Crystal, Symmetry, System, Functional, Result
Mg₅Ag₃, "Cmmm, no. 65", -, r2SCAN, D_calc 4.904 g/cm³; avg. NN distance rNN 2.862 Å; first-shell ⟨d⟩ at the Ag site 2.939 Å
MnPbO₃, "R3̄, no. 148", -, DD-RSH-CAM, total magnetic moment per atom 0.00 μB per atom
Y2N, R-3m, on the lattice of In2N, r2SCAN, avg. NN distance rNN 2.329 Å; Y-site bond length averaged over the 3 nearest neighbours 2.329 Å
RhRu₃, "P6₃/mmc, no. 194", -, r²SCAN+SOC, volume per atom 13.5 Å^3/atom